First-principles data

Formula	Symmetry	System	Functional	Remark	Axial ¹⁹³Ir hyperfine coupling b (A∥ = a + 2b) [MHz]
α-quartz silica	P3221	Si-site Ir, charge 0, spin 3/2, about C1 symmetry, nucleus: Ir with 4 O at 1.84 to 1.86 Å, part of the defect and with the most spin	r2SCAN on HSE06 geometries	transition-metal guests' couplings missed their lab check; the orbital term is left out, and may be large; the isotropic part lacks core polarization; in a test radical the isotropic part was over 25% off the all-electron value	-1.99